DFT results

* bare AlN(10-10), Cl atom (in Cl3Si; bonded to Si, and to Al of the surface; Cl-Si 2.24 Å, Cl-surface Al 2.34 Å) of the adsorbed product of the step Si2Cl6 → SiCl3* + SiCl3* (SiCl3 = trichlorosilyl), coverage 1.08 per nm²: r2SCAN ΔSCF on r2SCAN+rVV10 geometries (remark: its lab check passed, but had no case like this; the product may have lower forms) BE(Cl 2p3/2) relative to E$_{vac}$ of the surface prior to adsorption (single-line experimental calibration) 204.80 eV
* pristine (0001) facet of α-phase Al$_{2}$O$_{3}$, Cl atom (in Cl2OW; bonded to W) of reacted WOCl4 (split into Cl2OW (on Al and O) and 2 × Cl (on Al)), at a coverage of 0.73/nm²: r2SCAN ΔSCF on r2SCAN+rVV10 geometries (remark: its lab check passed, but had no case like this; other products may be lower; less sure, as electrons probably drifted into a level that the hole pulls down) BE(Cl 2p3/2) relative to E$_{vac}$ of the surface prior to adsorption (single-line experimental calibration) 204.35 eV
* clean Au(111) surface, Cl atom (bonded to 3 Au of the surface) of the adsorbed product of the step MoO2Cl2 → MoO2Cl* + Cl*, at a coverage of 0.86/nm²: RPBE ΔSCF on r2SCAN+rVV10 geometries (remark: its lab check passed, but had no case like this; the real surface's full reconstruction is left out; the product may have lower forms) Cl 2p3/2 binding energy (referenced to the Fermi level, calibrated to one measured line) 197.56 eV
* Ir(111)-(2×2)-O (θ = 1/4, fcc sites), Cl atom (bonded to In) of intact adsorbed InCl3, at a coverage of 0.98/nm²: r2SCAN ΔSCF on r2SCAN+rVV10 geometries (remark: its lab check passed, but had no case like this; partly dissociated, with a bond stretched by over 18%) Cl 2p3/2 binding energy (referenced to the Fermi level, calibrated to one measured line) 197.73 eV
* surface-fluorinated monoclinic HfO$_{2}$(001) bearing 7.6 bridging fluorine atoms per square nanometer, Cl atom (bonded to Ti, and to Hf of the surface; one of 2 alike) of intact adsorbed TiCl4, at a coverage of 0.95/nm²: r2SCAN ΔSCF on r2SCAN+rVV10 geometries (remark: its lab check passed, but had no case like this; one of several forms of this termination; the surface is metastable, as it has a lower form) BE(Cl 2p3/2) relative to E$_{vac}$ of the surface prior to adsorption (single-line experimental calibration) 204.58 eV
* clean Co(0001) surface, Cl atom (bonded to W, and to Co of the surface) of intact adsorbed WCl5, at a coverage of 1.19/nm²: RPBE ΔSCF on r2SCAN+rVV10 geometries (remark: its lab check passed, but had no case like this) Cl 2p3/2 binding energy (referenced to the Fermi level, calibrated to one measured line) 198.81 eV
* bare TiN (100) substrate, Cl atom (bonded to Si, and to Ti of the surface; Cl-Si 2.17 Å, Cl-surface Ti 2.71 Å) of intact adsorbed SiMeCl3, at a coverage of 0.86/nm²: PBEsol ΔSCF on r2SCAN+rVV10 geometries (remark: its lab check passed, but had no case like this; at best metastable, as a reacted form is lower) Cl 2p3/2 binding energy (referenced to the Fermi level, calibrated to one measured line) 200.02 eV
* clean Cu(111) surface, Cl atom (bonded to 3 Cu of the surface) of the adsorbed product of the step WCl5 → WCl4* + Cl*, at a coverage of 1.14/nm²: RPBE ΔSCF on r2SCAN+rVV10 geometries (remark: its lab check passed, but had no case like this; may be in another magnetic state; the product may have lower forms) Cl 2p3/2 binding energy (referenced to the Fermi level, calibrated to one measured line) 198.19 eV
* Si$_{0.5}$Ge$_{0.5}$(100)-(2×1) slab whose dimer atoms each carry one Cl, Cl atom (bonded to Si of the surface; Cl-surface Si 2.11 Å) of reacted Cl2 (split into 2 × Cl (on Si)), at a coverage of 0.82/nm²: PBEsol ΔSCF on r2SCAN+rVV10 geometries (remark: one random arrangement of the alloy; other products may be lower) BE(Cl 2p3/2) relative to E$_{vac}$ of the surface prior to adsorption (single-line experimental calibration) 204.63 eV
* α-cristobalite SiO$_{2}$(101) with 4.9 Q³ silanols/nm², Cl atom (bonded to Sn; accepting an H bond from O; one of 2 alike) of intact adsorbed SnCl2, at a coverage of 0.61/nm²: PBEsol ΔSCF on r2SCAN+rVV10 geometries (remark: its lab check passed, but had no case like this) BE(Cl 2p3/2) relative to E$_{vac}$ of the surface prior to adsorption (single-line experimental calibration) 204.40 eV
* silicon (100) surface in the 2×1 reconstruction with one chlorine atom bonded to each dimer atom, surface Cl atom (bonded to Al of the adsorbate; 2.7 Å above the adsorbate-free surface's top heavy atom) beside reacted AlHMe2 (split into CH4AlCl (with Cl from the slab, on Cl) and CH3 (on Si)), at a coverage of 0.85/nm²: HSE06 ΔSCF on r2SCAN+rVV10 geometries (remark: its lab check passed, but had no case like this; other products may be lower) BE(Cl 2p3/2) relative to E$_{vac}$ of the surface prior to adsorption (single-line experimental calibration) 203.84 eV
* bare GaN(10-10), Cl atom (in Cl4Si2; bonded to Si; one of 2 alike) of reacted Si2Cl6 (split into Cl4Si2 (on Ga and N) and 2 × Cl (on Ga)), coverage 1.01 per nm²: r2SCAN ΔSCF on r2SCAN+rVV10 geometries (remark: its lab check passed, but had no case like this; other products may be lower) BE(Cl 2p3/2) relative to E$_{vac}$ of the surface prior to adsorption (single-line experimental calibration) 205.02 eV
* bare (10-10) facet of hexagonal wurtzite ZnO, Cl atom (in Cl2Ti; bonded to Ti, and to Zn of the surface) of the adsorbed product of the step TiCl3* → TiCl2* + Cl* (earlier: TiCl4 dissociates at its bond to Cl), at a coverage of 0.75/nm²: HSE06 ΔSCF on r2SCAN+rVV10 geometries (remark: its lab check passed, but had no case like this; the product may have lower forms) BE(Cl 2p3/2) relative to E$_{vac}$ of the surface prior to adsorption (single-line experimental calibration) 203.85 eV
* 0.25 ML O(hcp)/Ru(0001)-(2×2), Cl atom (in Cl3Si; bonded to Si, and to Ru of the surface; one of 4 alike) of the adsorbed product of the step Si2Cl6 → SiCl3* + SiCl3* (SiCl3 = trichlorosilyl), at a coverage of 0.99/nm²: RPBE ΔSCF on r2SCAN+rVV10 geometries (remark: its lab check passed, but had no case like this; the product may have lower forms) Cl 2p3/2 binding energy (referenced to the Fermi level, calibrated to one measured line) 199.39 eV
* clean m-ZrO$_{2}$(-111), Cl atom (in Cl3Si; bonded to Si) of the adsorbed product of the step SiCl3* → SiCl2* + Cl* (earlier: Si2Cl6 dissociates at its bond to SiCl3; SiCl3 = trichlorosilyl), at a coverage of 0.75/nm²: HSE06 ΔSCF on r2SCAN+rVV10 geometries (remark: its lab check passed, but had no case like this; the product may have lower forms) BE(Cl 2p3/2) relative to E$_{vac}$ of the surface prior to adsorption (single-line experimental calibration) 203.81 eV